First-principles data

Calculations on an O atom (neighbours Zn at 2.02 Å (which has 4 O), In at 2.21 Å (5 O), In at 2.21 Å (4 O), In at 2.23 Å (6 O); 3.27 Å from the defect) at an O vacancy (charge +1; the missing O was bonded to 2 In and 2 Zn; nearest metals Zn at 2.0 Å, In at 2.0 Å, In at 2.4 Å, Zn at 2.8 Å and In at 3.4 Å) in In-Ga-Zn oxide (amorphous, 2:1:3 metal atomic ratio) with HSE06 on r2SCAN geometries (remark: a learned potential made the glass; it may ionize in a larger cell; this form is never the stable one in HSE06) yield a s contribution to the local spin moment in the PAW sphere of 0.012 electrons and a p component of the local spin magnetization in the PAW sphere of 0.054 electrons.
Calculations on the reaction SiH2Cl2(g) → SiH2Cl* + Cl* (dissociative adsorption; SiH2Cl goes to the Ge atom and Cl to the Si atom) at the two atoms of one dimer (bare Si and bare Ge) on H-terminated Si0.5Ge0.5(001)-(2×1) apart from the reaction site, pseudomorphically strained to Si (−2.0%) (lateral cell area of 2.36 nm²) with transition-state theory on HSE06-D3(BJ)//r2SCAN+rVV10 (remark: r2SCAN+rVV10 missed its lab check on barriers; a barrierless path may exist; one random arrangement of the alloy) yield a log rate (base 10, s⁻¹ per free site) with the gas at 1 Torr as the initial state, at 400 °C of 3.3, a log rate (base 10, s⁻¹ per free site) with the gas at 1 Torr as the initial state, at 600 °C of 2.9, a log rate (base 10, s⁻¹ per free site) with the gas at 1 Torr as the initial state, at 800 °C of 2.6, a log rate (base 10, s⁻¹ per free site) with the gas at 1 Torr as the initial state, at 1000 °C of 2.5, a log10 of the rate coefficient in s⁻¹ for crossing the barrier out of the adsorbed state at 400 °C of 10.5 and a log10 of the rate coefficient in s⁻¹ for crossing the barrier out of the adsorbed state at 600 °C of 10.8.
With B3LYP-D4/C-PCM, we obtain for the first transition state in the aqueous cleavage of the Si-Si bond of Si(SiH3)2F-SiH3 (a cluster model of silicon) by OH⁻ (3 further explicit waters, etchant at 1 mol/L, associative path; at this point: Si-O forms and H transfer) a Si–Si distance to the leaving group of 2.343 Å, an abs(ν_imag) of 190 cm^-1, a length of the forming Si–O bond of 2.324 Å and a forming bond–leaving group bond angle of 79 degrees.
Calculations on SiCl2(OH)-Cl + H3O⁺(aq) (acid hydrolysis, Si–Cl cleavage) (plus 3 explicit H2O, etchant conc. 1 M, proceeding associatively) with ωB97M-V/C-PCM//B3LYP-D4 (remark: this method missed its lab check; in ωB97M-V/SMD it lies below a neighboring minimum, so is no barrier from that side; probably too high, as the hydronium must stay beside the bond) yield a Gibbs energy ΔG of transition state 2 (transfer of hydrogen) relative to the infinitely separated reactants at 25 °C of 79.2 kJ mol⁻¹.
With r2SCAN meta-GGA, we obtain for Ti migration by the vacancy mechanism in zinc-blende GaP in F-43m (path: the lowest for long-range travel, on Ga's site, paired with a vacancy of Ga, charge -2) (remark: not checked against measurements) a migration barrier at a hydrostatic volumetric strain of -1.5% of 1.964 eV, a migration barrier at a hydrostatic volumetric strain of +1.5% of 1.956 eV, an Em at -2% biaxial (001) in-plane strain, most favourable orientation of 1.843 eV, an Em at +2% biaxial (001) in-plane strain, most favourable orientation of 1.836 eV, a migration energy at -1% strain under uniaxial stress along [110], most favorable orientation of 1.930 eV and a migration energy at +1% strain under uniaxial stress along [110], most favorable orientation of 1.932 eV.
With PBEsol ΔSCF on r2SCAN+rVV10 geometries, we obtain for a C atom (bonded to 2 F and C, and to Ir of the surface; one of 2 alike) of intact adsorbed hexafluorobutadiene on Ir(111) (clean surface) (0.98 nm⁻² coverage) (remark: its lab check passed, but had no case like this) an EB(C 1s) (EF = 0, calibrated to one experimental line) of 287.32 eV.
Calculations on the gas-phase reaction TaF5 → TaF4 + F with ωB97M-V//PBE0-D3(BJ) yield a bond strength as the dissociation enthalpy at T = 298 K of 573.6 kJ mol⁻¹, a ΔrG (298 K, 1 bar) of 529 kJ mol⁻¹, a ΔrG (500 K, 1 bar) of 498 kJ mol⁻¹ and a ΔrG (700 K, 1 bar) of 467 kJ mol⁻¹.
With HSE06 on r2SCAN+rVV10 geometries, we obtain for an unsupported 8-cation-layer HfO2 (110) slab cleaved from the tetragonal P42/nmc phase ((a, b, c) = (3.6, 3.6, 5.2) Å for indexing, 2:1 F-for-O exchange on both faces, 2 O replaced per face per 26 Å² cell) (remark: not checked against measurements; it may have no barrier to the lower form; only metastable; the k-mesh can miss a band edge) a depth of the bulk conduction band minimum below the higher of the two surface vacuum levels of 2.73 eV and an Eea relative to the bulk conduction-band edge (face with the lower vacuum energy) of 2.70 eV.
With rev-vdW-DF2, we obtain for a single C-for-W substitution in the uppermost atomic plane of W(100) (C moves off-site on relaxation) (remark: this method missed its lab check on pure metals; metastable, as the impurity lies lower away from the site) a formation energy of substitutional C at the W site with respect to CH4(g) − 2 H2(g) and W(s) of 0.80 eV and an E_segr from a like site at 4.6 Å depth to this site (negative if exothermic) of -3.24 eV.
With ωB97M-V/SMD//B3LYP-D4, we obtain for aqueous-phase Si–O bond scission by H3PO4 + H3O⁺ in the SiO2 model cluster Si(OSiH3)2F-OSiH3 (3 more waters included explicitly, 1 mol dm⁻³ etchant with its components already associated, proceeds associatively) (remark: this method missed its lab check; in ωB97M-V/SMD it lies below a neighboring minimum, so is no barrier from that side) a Gibbs energy ΔG of transition state 2 (transfer of hydrogen) relative to the infinitely separated reactants at 25 °C of 55.2 kJ mol⁻¹.
With LAK on r2SCAN geometries, we obtain for a Zn atom (bonded to 4 O at 1.95 to 2.07 Å) in In-Ga-Zn oxide (amorphous, 1:3:6 metal atomic ratio) (quenched sample no. 3, free of defects) (remark: such values missed their lab check; a learned potential made the glass) a C_Q (e²qQ/h) of ⁶⁷Zn of 28.5 MHz.
Calculations on three-step thermal ALD of Al3Ti with TiI4, Al(CH3)2Cl and H2 pulses, in that order, on Al-terminated Al3Ti(110) (doses: 10 Pa for 2 s then 100 Pa for 10 s then 100 Pa for 10 s, with 5 s purges) with a mean-field microkinetic model on optB88-vdW//rev-vdW-DF2 (worse than guessing on published processes) (remark: this model missed its lab check; saturation is unsure, as dense layers rebuild the surface; etching, with solid TiC favoured; that may be false, as this functional puts deposition too far uphill; the amount may depend on the film's assumed reach; the co-reactant alone keeps depositing its own metal) yield a net areal density of Al atoms added per cycle at 300 °C of -1.1 atoms/nm² and a net areal density of Ti atoms added per cycle at 300 °C of -0.36 atoms/nm².
With rev-vdW-DF2, we obtain for HI adsorbate on the clean (0001) surface of ruthenium (undissociated, 0.99 molecules/nm²) (remark: the same calculation in r2SCAN+rVV10 missed its lab check; at best metastable, as a reacted form is lower in r2SCAN+rVV10) an adsorption energy E_ads (negative = exothermic) of -0.78 eV.
Calculations on the gas-phase ion-pair formation e⁻ + SnMe3(CF3) → SnMe2(CF3)⁺ + CH3⁻ + e⁻ with ωB97M-V//ωB97X-D3(BJ) (remark: not checked against measurements) yield a thermochemical threshold at 0 K of 10.10 eV.
Calculations on Mn substituting for Ga at a prismatic stacking fault (PSF) on (11-20) in gallium nitride GaN in P6_3mc, hexagonal (1/2[1-101] shift, net charge -1 in units of the elementary charge) with PBEsol on r2SCAN geometries (remark: not checked against measurements) yield a ΔE_seg (site adjacent to the fault plane, nearest position, negative = segregation favored) of -0.199 eV.
Calculations on F-adsorbed Mo(110) (θ = 14.3 F/nm², initially adsorbate-free surface) (A = 0.84 nm² per surface cell) with r2SCAN+rVV10 (remark: from a provisional projection) yield a back-bond strength as mean ICOHP before modification, Mo–Mo bonds that stay intact at surface Mo bonding to 2 added F of -2.27 eV and a mean ICOHP of remaining molybdenum–molybdenum back bonds after the modification at surface Mo attached to 2 added F of -2.13 eV.
With harmonic transition-state theory on rev-vdW-DF2, we obtain for the reaction Cu(P(CH3)3)(acac)* → Cu(acac)* + P(CH3)3* on Al-terminated θ-CuAl2(001) (acac: acetylacetonate) (remark: this method missed its lab check on barriers; the barrier may be far too high, as the path may not begin at the reactant's lowest pose) a log₁₀ of the surface reaction probability per collision from the gas phase at 300 °C of 0.0.
Calculations on the point defect F_i in α-quartz SiO2 in P3_221, trigonal (most favourable atomic arrangement for each defect charge) with r2SCAN meta-GGA (remark: not checked against measurements) yield a defect relaxation volume for q = 0 of 22.4 Å^3.
With scalar-relativistic r2SCAN, we obtain for a free pair of neutral hydrogen and aluminum atoms (state: lowest found, ratio: interaction energy / unscreened nuclear repulsion energy) (remark: not checked against measurements) a screening function at an interatomic distance of 0.25 Å of 0.289, a screening function at an interatomic distance of 0.3 Å of 0.239, a screening function at an interatomic distance of 0.35 Å of 0.203, a screening function at an interatomic distance of 0.4 Å of 0.176, a screening function at an interatomic distance of 0.45 Å of 0.155 and a screening function at an interatomic distance of 0.5 Å of 0.137.
With r2SCAN meta-GGA, we obtain for the Pt_Ti–Vac_Ti center in C54 TiSi2 (at the global minimum of its migration energy profile) (remark: a rival form or path lies close; not checked against measurements) a V_rel of -5.5 Å^3.
With rev-vdW-DF2, we obtain for Hf-substituted tetragonal MoSi2(112) (Si-terminated, one Si → Hf, site depth 2.5 Å) (remark: this method missed its lab check on pure metals) a ΔE_sub (Hf from Hf(s), Si to Si(s)) of 0.84 eV and an E_segr from a like site at 4.4 Å depth to this site (negative if exothermic) of -0.23 eV.
With LAK on r2SCAN geometries, we obtain for a Zn atom (bonded to 3 O and 1 H; to 4 O without the defect; 1.74 Å from the defect) at interstitial H (charge -1; as H on metal; nearest metals Ga at 1.6 Å, Zn at 1.7 Å, Ga at 2.5 Å, Ga at 3.0 Å and In at 3.0 Å) in In-Ga-Zn oxide (amorphous, 2:3:1 metal atomic ratio) (remark: such values missed their lab check; a learned potential made the glass; usually not the lowest form at this charge; includes a lasting rearrangement of the glass) a C_Q (e²qQ/h) of ⁶⁷Zn of 23.3 MHz.
Calculations on the third intermediate in the aqueous cleavage of the Si-N bond of Si(SiH3)(NH2)2-NHSiH3 (a cluster model of silicon-rich nitride) by HF (3 further explicit waters, etchant at 1 mol/L, associative path; at this point: adduct) with B3LYP-D4/C-PCM yield a length of the Si–N bond to the leaving group of 1.816 Å.
With r2SCAN meta-GGA, we obtain for the 12 O atoms (those within 4 Å of the defect) at an O vacancy holding one H (charge +1; as H on metal; the missing O was bonded to 3 Ga; nearest metals Ga at 1.8 Å, Ga at 1.8 Å, Ga at 2.6 Å, Ga at 3.1 Å and Ga at 3.4 Å) in Ga2O3 with an amorphous structure (remark: not checked against measurements; a learned potential made the glass; without the cell's charged background, about 0.2 eV higher per unit of positive charge) an average initial-state O 1s core-level binding energy shift relative to the same atoms in the defect-free structure of 0.20 eV.
With HSE06 hybrid DFT, we obtain for the point defect Mg_i in Ge (remark: a lower state may be missing; a further charge may be stable; this method missed its lab check) a max. stable charge state q of 2 e and a lower limit of the stable charge states of 0.00 e.
With r2SCAN+rVV10, we obtain for m-Hf0.5Zr0.5O2 (space group P21/c) with substitutional Y at 3.12% and Ga at 3.12% of cation sites plus charge-compensating vacancies at 1.56% of O sites (relaxed lattice parameters and positions (zero stress), one Hf15Zr15YGaO63 SQS, no configurational averaging) a mass density of 7.790 g/cm^3 and an effective infrared-active mode frequency of 341 cm^-1.
Calculations on the reaction Ti(Cp)* + H* → Ti* + CpH* on Si-terminated TiSi(210) (axes b < c < a) with rev-vdW-DF2 (remark: this method puts whole depositions too far uphill) yield a ΔEr (each adsorbed species calculated separately) of 2.18 eV.
Calculations on the aqueous cleavage of the Si-N bond of Si(NH2)3-NHSiH3 (a cluster model of silicon nitride) by HF with HCl (3 further explicit waters, etchant at 1 mol/L, its parts already together, associative path) with ωB97M-V/SMD//B3LYP-D4 (remark: this method missed its lab check; probably overstates the barrier, as another protonated group would leave first; ωB97M-V's Si-N barriers are far below those from measured etch rates) yield a ΔG‡(25 °C, largest rise from reactants or any earlier minimum) of 54.9 kJ mol⁻¹ and a per-bond log10 TST rate (rate in s⁻¹) for 1 M preassociated etchant at T = 25 °C of 3.2.
With HSE06 hybrid DFT, we obtain for interstitial sulfur embedded within a suspended 2H-phase MoS2 monolayer subjected to 4% equibiaxial tension (remark: the same atoms are lower as another defect; such sites, shapes and spins missed their lab check) a net spin polarization N_↑ − N_↓ in the +1 charge state of 1 Bohr magnetons and a net spin polarization N_↑ − N_↓ in the 0 charge state of 0.0 Bohr magnetons.
With ωB97M-V//ωB97X-D3(BJ), we obtain for gaseous Ga(SMe) (name: (methanethiolato)gallium) (remark: not checked against measurements) an adiabatic ionization potential of 8.23 eV.
With binary-encounter-Bethe (BEB) theory on Hartree-Fock orbitals with an ωB97M-V threshold, we obtain for gaseous WCl5(SH) (name: pentachloro(sulfanyl)tungsten) (remark: not checked against measurements; Hartree-Fock's electronic state may differ from DFT's) a total ionization cross section at an incident electron energy of 100 eV of 21.4 Å², a total ionization cross section at an incident electron energy of 200 eV of 16.7 Å², a total ionization cross section at an incident electron energy of 500 eV of 9.65 Å² and a total ionization cross section at an incident electron energy of 1000 eV of 5.80 Å².
Calculations on the reaction Si2H6(g) + H* → SiH3* + SiH4(g) (exchange with a surface group; the molecule's Si atom gives one of its own H atoms to the leaving group, and takes the surface's) at a surface Si atom on H/Si(110) (lateral cell area of 1.25 nm²) with HSE06-D3(BJ)//r2SCAN+rVV10 (remark: not checked against measurements) yield an activation energy with respect to the adsorbed reactant of 1.80 eV, a ΔE‡ measured from the infinitely separated reactants of 1.46 eV, a reverse activation energy from the adsorbed products of 1.99 eV and a ΔE‡_overall, largest rise from any state to a subsequent one, desorption step included of 1.80 eV.